Simulation summary

PBEsol ΔSCF on r2SCAN geometries run on aluminum nitride, Ga_Al-O_N associate, charge -1, atom: Al with 1 O at 1.76 Å and 3 N at 1.87 to 1.89 Å, 1.8 Å from the defect (remark: such values missed their lab check, which had only other elements) finished: Al 2p core-level binding energy shift from the defect-free crystal = -0.28 eV
rev-vdW-DF2 run on cyclo-CCHCHCHCHCH adsorbed on Mo(321) finished: shortest C–Mo bond length between adsorbate and surface = 2.15 Å, shortest H–Mo bond length between adsorbate and surface = 2.02 Å, longest carbon-carbon bond length in the adsorbate = 1.49 Å, internal C-H bond length of the adsorbate = 1.15 Å
CCSD(T)//ωB97X-D3(BJ) run on gas-phase ion-pair formation e⁻ + YCl2(OMe) → YCl2⁺ + OCH3⁻ + e⁻ (remark: not checked against measurements) finished: thermodynamic threshold energy at 0 K = 10.26 eV
ωB97X-D3(BJ) run on gaseous Ru(EtCp)⁻, triplet, anion of: (ethylcyclopentadienyl)ruthenium (remark: a ground state's spin is unsure) finished: Hirshfeld charge of the ruthenium atom = -0.36 e, Hirshfeld charge on the EtCp ligand = -0.64 e, Hirshfeld spin population on the Ru atom = 1.75, Hirshfeld spin population on the ethylcyclopentadienyl ligand = 0.25
r2SCAN+rVV10 run on wurtzite GaN with 16.7% B on the cation sublattice, (0001) film, +1% epitaxial strain, one Ga₄₀B₈N₄₈ SQS supercell finished: average volume per cation = 20.80 Å^3, unit-cell c/a ratio = 1.611, average internal parameter u = 0.3790, average in-plane stress (positive = tensile, negative = compressive) = 4.3 GPa
DD-PBE0 on HSE06 geometries run on monoclinic hafnium oxide (space group #14), Mg_Hf-v_O associate, charge -1, spin 1/2, on the O site with 3 Hf at a mean 2.08 Å, about C1 symmetry, nucleus: Hf with 6 O at 2.03 to 2.23 Å, with the most spin finished: Voronoi spin population of the atom = 0.338 electrons
B2GP-PLYP-D3(BJ)//ωB97X-D3(BJ) run on gaseous GeFI3, name: fluorotriiodogermane finished: first vertical ionization energy = 9.73 eV
optB88-vdW//r2SCAN+rVV10 run on clean TiN(100), tetrakis(ethylmethylamido)hafnium adsorbed, surface cell area 1.16 nm² (remark: not checked against measurements; crowded by its periodic images) finished: molecular adsorption energy (negative if bound) = -2.68 eV
RPBE run on O in the asymmetric 52.2° Σ75 GB with boundary planes (3 4̄ 0) and (2 1̄1 10) in CsCl-structure NiAl, lowest-energy configuration found, 1.63 solute atoms/nm² (remark: not checked against measurements; the solute changed the boundary's structure; a lower structure may exist; may depend on the cell's size) finished: mean E_seg per solute atom (vs. most stable site in bulk NiAl, negative = bound) = -2.45 eV
ωB97X-D3(BJ) run on transition state for the gas-phase protolysis reaction Ni(CH₂CHCH₂)₂ + CH₃OH → Ni(CH₂CHCH₂)(CH₃O) + CH₃CHCH₂, on the singlet potential energy surface finished: unsigned imaginary frequency νi = 1294 cm⁻¹, net Hirshfeld charge on the first reactant moiety = 0.05 e
r2SCAN+rVV10 on rev-vdW-DF2 geometries run on bare monoclinic WO3(001), ordered monolayer of the thiol C8H18S (R-SH → RS* + H*, R = octyl, H* on a surface anion), 1.84 molecules per nm², 1 per cell (remark: not checked against measurements; protons moved, so the layer isn't quite the equation's product) finished: SAM formation energy per molecule vs the unfunctionalized surface and gas-phase precursor (negative if exothermic) = -1.54 eV
HSE06 + Boltzmann transport with a constant mean free path run on FeSi-type ZrSb, r2SCAN-optimized geometry (remark: not checked against measurements) finished: orbital MR (B ⊥ I, Bλ = 100 T nm, three-axis average) = 0.76 %, orbital MR (B ⊥ I, Bλ = 1000 T nm, three-axis average) = 25 %, longitudinal orbital MR (three-axis average, field × mean free path = 100 T nm) = 0.17 %, longitudinal orbital MR (three-axis average, field × mean free path = 1000 T nm) = 4.1 %
r²SCAN run on α-quartz SiO2 (space group P3221), C on Si's site next to interstitial Li, charge 0, C1 symmetry, local vibrational mode: the 3rd highest of 3, in a phonon gap (remark: may lie within the host's longitudinal optical band) finished: fraction of the mode's kinetic energy on one O atom 1.41 Å from the defect C atom = 0.39, squared amplitude of the normalized mass-weighted eigenvector on a nearby Si atom (larger value of 2 such atoms) = 0.23, KE(defect C)/KE(mode) = 0.13, fraction of the mode's kinetic energy on a nearby Si atom (smaller contribution of 2 such atoms) = 0.07, fraction of the mode's kinetic energy on one O atom 1.33 Å from the defect C atom = 0.06, fraction of the mode's kinetic energy on one O atom 1.36 Å from the defect C atom = 0.03
r²SCAN run on tungsten (space group #229), freestanding NW (wire axis ∥ [100], D = 1.01 nm), 16 atoms/cell finished: proportion of bulk bonds up to 3.3 Å long missing from the unrelaxed as-cut structure = 27 %, ratio of undercoordinated to total atoms Nuc/N_tot for the ideal bulk truncation = 75 %
rev-vdW-DF2 run on TiBr4 adsorbed on bare Co(0001), coverage 1.19 per nm², intact finished: shortest bond from adsorbate Ti to surface Co = 2.07 Å
HSE06 on r2SCAN geometries run on amorphous In-Ga-Zn-O (In:Ga:Zn = 10:1:1), O atom (neighbours Ga at 1.83 Å (which has 3 O), In at 2.16 Å (5 O), In at 2.29 Å (5 O); 2.95 Å from the defect) at an O vacancy (charge +1; the missing O was bonded to 3 In and 1 Ga; nearest metals Ga at 1.9 Å, In at 2.3 Å, In at 2.5 Å, In at 2.8 Å and In at 3.5 Å) (remark: a learned potential made the glass; this form is never the stable one in HSE06) finished: integrated s spin density within the atom's PAW sphere = 0.005 electrons, p-orbital spin population in the atom's PAW sphere = 0.060 electrons
transition-state theory on r2SCAN+rVV10 run on non-crystalline Si₃N₄ with 4.3 surface NH₂ and 4.3 surface NH per square nanometer, (cyclopentadienyl)tris(dimethylamido)hafnium adsorbed on a full inhibitor layer of acetylacetone (enol) (bound by Hacac + NH2* → C5H7O2* + NH3; 3.4 per nm²), 1.16 nm² surface unit cell, gas-phase pressure of 10 Pa (remark: not checked against measurements; one patch of a glass that a learned potential made; the slab has a lower form; with estimated vibrations) finished: log10 θeq of the intact molecule at 250 °C, neglecting reactions = -10.7
r²SCAN run on amorphous In-Ga-Zn-O (In:Ga:Zn = 4:2:3), O atom (bonded to 1 In and 2 Zn; to 1 In, 1 Ga and 2 Zn without the defect; 3.91 Å from the defect) at interstitial H (charge -1; as H on metal; nearest metals Zn at 1.7 Å, In at 2.0 Å, Zn at 2.4 Å, Ga at 3.2 Å and In at 3.2 Å) (remark: such values missed their lab check; a learned potential made the glass; usually not the lowest form at this charge) finished: ¹⁷O quadrupole coupling C_Q (eQV_zz/h) = 4.47 MHz, EFG asymmetry parameter η = 0.30
r2SCAN+rVV10//rev-vdW-DF2 run on reaction acac* + HI* → Hacac* + I* on Ni(111), Hacac: acetylacetone (enol), acac: acetylacetonate (remark: not checked against measurements) finished: energy of reaction with all species adsorbed separately = -1.55 eV
r²SCAN run on cadmium telluride (space group #216), glide on (001) with slip vector 1/2[110], slip between atomic layers separated by 1.64 Å (remark: not checked against measurements) finished: unstable stacking fault energy γ_usf with relaxation only normal to the slip plane = 1015 mJ/m², fractional slip displacement at the energy maximum, relaxed only along the plane normal = 0.5, τ_max (relaxed only along the normal) = 7.78 GPa
ωB97X-D3(BJ) run on reactant complex of the gas-phase abstraction Hf(N(CH3)2)4 + H → Hf(CH3NCH2)(N(CH3)2)3 + H2, multiplicity = 2 finished: C–H distance (bond broken in the reaction) = 1.10 Å, C-H Mayer bond order (bond broken by the reaction) = 0.95, H–H distance (bond formed in the reaction) = 2.60 Å, Mayer bond index for the H-H bond formed by the reaction = 0.00
r²SCAN run on gallium oxide (space group #12), beta gallium oxide type, a longest, b shortest, beta = 104 deg, stretched along [101] with all other strains free to relax finished: transverse strain along [010] at 10.9% tensile strain = -2.7 %, transverse strain along [010] at 11.7% tensile strain = -2.8 %, transverse strain along [010] at 12.5% tensile strain = -3.0 %
RPBE//r2SCAN+rVV10 run on Ir(111), with a quarter layer of O in fcc hollows (2×2), after adsorbing 7.9 Cl per nm², removal of one surface atom as IrCl3(g), 1.02 nm² supercell (remark: not checked against measurements; an upper bound) finished: energy cost of removal at the easiest site found, with any ligands abstracted from the surface = 0.69 eV
scalar-relativistic r2SCAN run on single gas-phase pair of neutral Ca and Sr atoms, lowest potential curve found, separated-atom asymptote set to zero (remark: not checked against measurements) finished: energy relative to the separated atoms at R = 0.25 Å = 8216.8 eV, energy relative to the separated atoms at R = 0.3 Å = 5394.9 eV, energy relative to the separated atoms at R = 0.35 Å = 3760.4 eV, energy relative to the separated atoms at R = 0.4 Å = 2635.8 eV, energy relative to the separated atoms at R = 0.45 Å = 1865.4 eV, energy relative to the separated atoms at R = 0.5 Å = 1363.1 eV